DFT results

Compound & Symmetry & Case & Functional & Remark & Result \\
\hline
V$_{5}$Pd & #12 & - & SevenNet-l3i5 (machine-learned potential) & - & formation enthalpy -0.05 eV/atom \\
BiIn$_{2}$Sb$_{3}$Te$_{9}$ & #8 & - & r2SCAN+D3(BJ) & - & formation enthalpy -0.24 eV/atom \\
Ta2Ru3Co3 & P-4m2 & Zr substituting for Ta (next to 8 Co and 4 Ru), 1 in 8 & rev-vdW-DF2 & - & mean density of states in a window of roughly ±0.4 eV centred on E$_{F}$ 1.139 states/eV per atom \\
YBiO$_{4}$ (010) surface & #15 & 5.5 Å thick film & vdW-DF-C09 & - & valence band maximum below the vacuum level 6.75 eV \\
D019 Ti3In & P63/mmc & - & BEEF-vdW & - & mean density of states in a window of roughly ±0.4 eV centred on E$_{F}$ 1.317 states/eV per atom \\
CsLiHgF6 & P312 & (11-20) surface, 5.5 Å film & LDA & doubtful: the cells may differ in a second way, such as a distortion that only some of them made, so their differences needn't come from the stated change & E$_{vac}$ − E$_{CBM}$ 7.36 eV \\
RuPt$_{2}$CuAl$_{2}$ & #115 & - & HSE12s & - & mean density of states in a window of roughly ±0.4 eV centred on E$_{F}$ 0.392 states/eV per atom \\
Sr$_{2}$AsI & - & (11$\bar{2}$0) surface slab, with a thickness of about 9 Å, orientation given in the ordered crystal's own axes & HSEsol & - & valence band maximum below the vacuum level 3.87 eV \\
FeBi$_{2}$SnO$_{6}$ (010) surface & #14 & 6.0 Å thick film & PBEsol & - & largest local magnetic moment (spin contribution) 3.316 Bohr magnetons \\
BaZnAlSi2 & I-4m2 & (100) surface, 4.4 Å film & HSE06 & - & calculated VBM–CBM gap 0.00 eV \\
FeB-type ZrSi (110) surface & - & 9.9 Å thick film & r2SCAN+SOC & - & mean density of states in a window of roughly ±0.2 eV centred on E$_{F}$ 0.398 states/eV per atom \\
MgAgCu$_{2}$ (100) surface & #119 & 7.7 Å thick film & r2SCAN+D4 & - & WF 4.04 eV \\
Pd$_{5}$Sn (100) surface & #12 & 16.5 Å thick film & PBEsol & - & calculated VBM–CBM gap 0.00 eV \\
Y$_{2}$Sc$_{2}$In$_{3}$N$_{7}$ & #160 & neutral antisite Sc on the Y sublattice (ScY) (site 1 of 2), periodic cell with 42 atoms & r2SCAN & - & average outward movement of the atoms coordinating the defect site -0.079 Å; largest displacement of a host atom 0.080 Å \\
CsCl-type RuSi & Pm-3m & Mn substituting for Ru, 1 in 16 & BEEF-vdW & - & mean density of states in a window of roughly ±0.4 eV centred on E$_{F}$ 0.167 states/eV per atom \\
Ta$_{2}$VFe$_{3}$ (10$\bar{1}$0) surface & #194 & 4.2 Å thick film & PBEsol & - & calculated VBM–CBM gap 0.00 eV \\